{"compound": "W diffusion along the coincidence interface of Ru(0001) with N-terminated wurtzite AlN(000-1)", "system": "4:3 coincidence cell, rotation angle 30°, AlN strained by 0.5% and 0.5%", "method": "RPBE", "remark": "the same calculation in r2SCAN missed its lab check; an idealized interface", "migration energy of the W–vacancy pair on Ru sites along [21̄1̄0] [eV]": 2.04, "migration energy of the W–vacancy pair on Ru sites along [011̄0] [eV]": 2.04}